Within LAK on r²SCAN geometries, an O atom (bonded to 1 Ga and 2 Zn; 2.69 Å from the defect) at an O vacancy holding two H (charge 0; as two H on metals; the missing O was bonded to 2 In, 1 Ga and 1 Zn; nearest metals Ga at 1.7 Å, Zn at 2.0 Å, In at 2.2 Å, In at 2.6 Å and Zn at 3.3 Å) in a-InGaZnO4 (cooling rate 3 K/ps) (remark: such values missed their lab check; a learned potential made the glass) is found to have a ¹⁷O NMR quadrupolar coupling parameter C_Q of 5.47 MHz.